At the r²SCAN-D4//ωB97X-D3(BJ) level, the gas-phase dissociative ionization e⁻ + ZnEt(CF3) → ZnEt + CF3⁺ + 2 e⁻ (remark: not checked against measurements) shows a thermochemical threshold at 0 K of 12.04 eV.

At the HSE06 (partly with r²SCAN force constants) + T-matrix and Boltzmann transport level, As_P in zinc-blende gallium phosphide in F4̄3m (neutral point defects, number density 1·10²⁰ cm⁻³) (remark: the same calculation in r2SCAN missed its lab check) shows a κ_lat(200 K) of 106 W m⁻¹ K⁻¹, a κ_lat(400 K) of 54.3 W m⁻¹ K⁻¹ and a κ_lat(600 K) of 36.4 W m⁻¹ K⁻¹.

According to r2SCAN, A7 phosphorus in R3̄m (r2SCAN-optimized geometry) (remark: without dispersion, so weakly bound layers or chains may lie too far apart) has a ballistic conductance per unit area across the (0001) plane of 0.175 ×10¹⁵ S/m², a ballistic conductance per unit area across the (101̄0) plane of 0.198 ×10¹⁵ S/m², a ballistic conductance per unit area across the (112̄0) plane of 0.202 ×10¹⁵ S/m² and a ballistic conductance per unit area across the (101̄1) plane of 0.201 ×10¹⁵ S/m².

According to rev-vdW-DF2, the NH(a) → H(a) + N(a) dissociation step on the Rh(211) facet (remark: not checked against measurements) has a reaction energy with each species adsorbed separately of -0.13 eV.

According to scalar-relativistic r²SCAN, an isolated pair of neutral V and Re atoms (lowest electronic state found) has a highest occupied orbital eigenvalue εH at 1.3 Å of -3.82 eV, a highest occupied orbital eigenvalue εH at 1.4 Å of -3.99 eV, a highest occupied orbital eigenvalue εH at 1.5 Å of -4.23 eV, a highest occupied orbital eigenvalue εH at 1.6 Å of -4.50 eV and a highest occupied orbital eigenvalue εH at 1.8 Å of -4.06 eV.

According to HSE06 on r²SCAN geometries, a Zn atom (bonded to 4 O at 1.99 to 2.05 Å) in amorphous InGaZnO_x (In/Ga/Zn molar ratio 5/1/6) (no defects, quench #4) (remark: such values missed their lab check; a learned potential made the glass) has a ⁶⁷Zn C_Q of 16.1 MHz.

According to CCSD(T)//ωB97X-D3(BJ), the gas-phase dissociative electron attachment e⁻ + ZnH(OtBu) → Zn(OtBu)⁻ + H (remark: not checked against measurements) has a thermochemical threshold at 0 K of 1.76 eV.

According to LAK on r²SCAN geometries, an O atom (bonded to 1 In and 3 Zn at 2.00 to 2.15 Å) in amorphous InGaZnO_x (In/Ga/Zn molar ratio 1/1/4) (no defects, quench #2) (remark: such values missed their lab check; a learned potential made the glass; the sign means little, as η is near 1) has a ¹⁷O quadrupole coupling constant (C_Q) of -2.21 MHz.

At the DD-RSH-CAM level, C_S in 2H-tungsten disulfide shows a ZPL energy for electron capture by the 0 charge state of 0.96 eV, a lattice reorganization energy λ (e⁻ capture, initial q = 0) of 0.08 eV, an average phonon energy for electron capture in charge state 0 of 62 meV, a lower bound to the Huang-Rhys S factor for electron capture at a centre in charge state 0 of 1.2, a classical barrier height Eb for radiationless electron capture at defect charge 0 of 2.61 eV and a luminescence peak if a centre of charge 0 captures an electron radiatively of 0.89 eV.

At the HSE06 on r²SCAN geometries level, an In atom (bonded to 6 O; 2.53 Å from the defect) at interstitial H (charge +1; as a hydroxyl; nearest metals Zn at 2.4 Å, Zn at 2.4 Å, Zn at 2.4 Å, In at 2.5 Å and In at 2.7 Å) in amorphous In-Zn-O with In:Zn = 1:3 (remark: such values missed their lab check, which had only other elements; a learned potential made the glass) shows a ¹¹⁵In nuclear quadrupole coupling constant (C_Q) of -224 MHz.

According to rev-vdW-DF2, loss of one Br atom from adsorbed TaBr₂ to the surface, forming TaBr* and Br*, on Si-terminated TaSi₂(101̄2) (remark: this method puts whole depositions too far uphill) has a reaction energy with each species adsorbed separately of -0.10 eV.

At the ωB97M-V//ωB97X-D3(BJ) level, the gas-phase ion-pair formation e⁻ + GaBr3(thf) → GaBr2(thf)⁺ + Br⁻ + e⁻ (thf: tetrahydrofuran) (remark: not checked against measurements) shows a thermochemical threshold at 0 K of 6.74 eV.

According to RPBE//rev-vdW-DF2, loss of one F atom from adsorbed SiF₂I₂ to the surface, forming SiFI₂* and F*, on Si-terminated Mo₃Si(110) has a reaction barrier measured from the adsorbed reactant of 1.40 eV and a transition-state energy relative to the gas-phase reactant of 0.89 eV.

At the r²SCAN+rVV10//rev-vdW-DF2 level, *Al(C₂H₅)₃I → *Al(C₂H₅)₂I + *C₂H₅ on the Al-terminated (110) facet of Al₃Ta (remark: the same calculation in rev-vdW-DF2 missed its lab check; the saddle is mainly another motion than the bond's breaking) shows a reaction barrier measured from the adsorbed reactant of 0.46 eV.

At the ωB97X-D3(BJ) level, gaseous SiF2(OtBu)⁻ (singlet, anion of: (tert-butoxo)difluorosilicon) shows a q_Hirshfeld(Si) of -0.03 e, a q_Hirshfeld per F atom of -0.30 e and a t-butoxide ligand charge (Hirshfeld) of -0.39 e.

At the HISS level, an O vacancy near the interface between amorphous Al₂O₃ and bixbyite In₂O₃(001), Al₂O₃ on top (within a-Al₂O₃, 1.9 Å beyond interface 2, first shell of 3 Al) (remark: one site in one model; shallow levels aren't counted; a lower structure may be missing) shows a stable charge state across the band gap of bixbyite In₂O₃ of 2 e.

At the PBE0-D3(BJ) level, gaseous SnCl3(NHtBu) shows a dipole moment μ of 3.54 D, an ε_HOMO of -7.62 eV, a calculated frontier orbital energy gap of 5.37 eV, a zero-point vibrational correction of 372.1 kJ/mol, a S°(298 K) of 488 J/(mol K) and a harmonic wavenumber of the most intense infrared absorption of 1247 1/cm.

At the scalar-relativistic r²SCAN level, an isolated pair of neutral Se and Pt atoms (lowest electronic state found, classical scattering by the repulsive part of the potential, Pt striking Se at rest, by laboratory energy) (remark: not checked against measurements) shows a −(1/N)(dE/dx)_n at E = 347 eV of 675 eV Å², a −(1/N)(dE/dx)_n at E = 1041 eV of 1350 eV Å², a −(1/N)(dE/dx)_n at E = 3470 eV of 2570 eV Å² and a −(1/N)(dE/dx)_n at E = 10411 eV of 4270 eV Å².

At the r2SCAN level, interstitial F in amorphous In-Ga-Zn oxide (In:Ga:Zn = 1:3:2) (at a site where it rests at charge -1 as a fluoride ion, with F bonded to Zn at 2.04 Å, In at 2.22 Å, In at 2.23 Å, Fermi level at the conduction band minimum, against ½F2) (remark: a learned potential made the glass; not checked against measurements; one site in one model) shows an energy required to form the defect in charge state -1 of -3.45 eV.

According to HISS, V_C-V_C in 4H-silicon carbide in P6₃mc (C(h) and C(k) sites, total magnetization 1 μ_B (q = +3) and 0 μ_B (q = +2)) (remark: the pair isn't bound at some charges; one vibration describes it poorly; such values missed their lab check) has a S (q = +3, from the q = +2 geometry) of 25, a ħω_eff, charge state q = +3, along the +3/+2 configuration coordinate of 24 meV, a S (q = +2, from the q = +3 geometry) of 16 and a ħω_eff, charge state q = +2, along the +3/+2 configuration coordinate of 44 meV.

According to harmonic transition-state theory on r²SCAN+rVV10//rev-vdW-DF2, *Mo(HCl)(NH)Cl₄ → *Mo(NH)Cl₄ + *HCl on β-Mo₂N(001) (Mo/N-terminated) (remark: the same calculation in rev-vdW-DF2 missed its lab check on barriers) has a base-10 logarithm of the per-site reverse rate constant in s⁻¹ at 300 °C and unit coverages of -6.9.

At the HSE06 on r²SCAN geometries level, an O atom (bonded to 2 In and 1 Ga; 3.64 Å from the defect) at interstitial H (charge -1; as H on metal; nearest metals In at 1.9 Å, In at 2.0 Å, In at 3.2 Å, In at 3.4 Å and In at 3.5 Å) in amorphous In-Ga-O with In:Ga = 3:1 (remark: such values missed their lab check; a learned potential made the glass; usually not the lowest form at this charge) shows a ¹⁷O quadrupole coupling constant (C_Q) of 5.80 MHz.

At the r²SCAN+rVV10 level, a free-standing (001) film of 6 cation layers cut from β (C2/m) Ga2O3 (indexed on a 12.2 × 3.0 × 5.8 Å cell, 2×1 cell, with 2 H2O taken up on each face per 37 Å² cell) (remark: not checked against measurements) shows a surface excess stress parallel to the cell edge of length 6.08 Å (positive values indicate tension) of -0.42 N/m, a surface stress σs perpendicular to the 6.08 Å cell vector (negative if compressive) of -0.67 N/m and a magnitude of the surface shear stress along the 6.08 Å cell edge of 0.60 N/m.

At the rev-vdW-DF2 on r²SCAN+rVV10 geometries level, a single Ni atom adsorbed on a free-standing 1H-MoS₂ monolayer containing one substitutional Nb at one Mo site (remark: not checked against measurements; the path crosses beside the opening) shows a permeation barrier across the sheet, referenced to the landing site of 3.18 eV.